{"compound": "barium scandium oxide (Ba3Sc4O9)", "space_group": "#166", "system": "Mg_Sc center, site 6c at 0 0 0.28", "method": "r2SCAN with HSE06 band edges", "acceptor ionization energy (1−/0) [eV]": 0.77, "(1−/0) acceptor level below the conduction band [eV]": 4.18}
{"compound": "indium gallium nitride (In3GaN4)", "space_group": "#8", "system": "V_N center, site 2a at 0.43 0 0.1, in equilibrium with the phases into which the crystal would decompose", "method": "r2SCAN with HSE06 band edges", "remark": "further charges may be stable", "formation energy in the +1 charge state with the Fermi level at the valence band maximum [eV]": -0.49, "formation energy in the 0 charge state with the Fermi level at the valence band maximum [eV]": 0.51}
{"compound": "CuAu-ordered GaAlAs2", "space_group": "P-4m2", "system": "As vacancy", "method": "r2SCAN with HSE06 band edges", "remark": "further charges may be stable", "ZPL energy for hole capture by the 0 charge state [eV]": 1.00, "Franck-Condon shift dFC for capture of a hole by a center of charge 0 [eV]": 0.35, "mean phonon energy ħω for hole capture at q = 0 [meV]": 21, "lower limit on the Huang–Rhys factor for hole capture by a center of charge 0": 17.2, "classical NMP hole-capture barrier (initial charge state 0) [eV]": 0.30, "PL peak position for radiative hole capture by the 0 charge state [eV]": 0.65}
{"compound": "Ba5Si2N6", "space_group": "#19", "system": "Co_Si center, site 4a at 0.19 0.63 0.81", "method": "r2SCAN with HSE06 band edges", "remark": "further charges may be stable", "unpaired electron number in the q = +2 state": 1, "unpaired electron number in the q = -1 state": 4, "unpaired electron number in the q = -2 state": 3}
{"compound": "europium indium phosphide (EuIn2P2)", "space_group": "#194", "system": "(10-11)-oriented surface, top layer In (out of EuIn2), then In, P and Eu and, on the other side, top layer P, then EuIn (out of EuIn2) and In", "method": "r2SCAN+rVV10", "surface energy γ̄ (mean of top and bottom surfaces) [J/m²]": 0.99, "mean direction-averaged surface stress (tensile positive) [N/m]": 0.7}
{"compound": "coesite (silica)", "system": "Si_i center", "method": "r2SCAN with HSE06 band edges", "ZPL energy for hole capture by the 0 charge state [eV]": 4.19, "Franck-Condon shift dFC for capture of a hole by a center of charge 0 [eV]": 1.72, "mean phonon energy ħω for hole capture at q = 0 [meV]": 75, "lower limit on the Huang–Rhys factor for hole capture by a center of charge 0": 23.1, "classical NMP hole-capture barrier (initial charge state 0) [eV]": 0.89, "luminescence band width at 300 K for capture of a hole by the defect with charge 0 [eV]": 0.89}
{"compound": "cadmium zinc telluride (Cd4ZnTe5)", "space_group": "#160", "system": "V_Zn center", "method": "r2SCAN+rVV10 with HSE06 band edges", "unpaired electron number in the q = +2 state": 0.00, "unpaired electron number in the q = 0 state": 0.00, "unpaired electron number in the q = -1 state": 1, "unpaired electron number in the q = -2 state": 0.00}
{"compound": "(001)-oriented SrAgSF surface", "space_group": "#129", "system": "top layer half a layer of Ag, then S, from the bulk band edges", "method": "r²SCAN", "valence band maximum below the vacuum level [eV]": 5.34}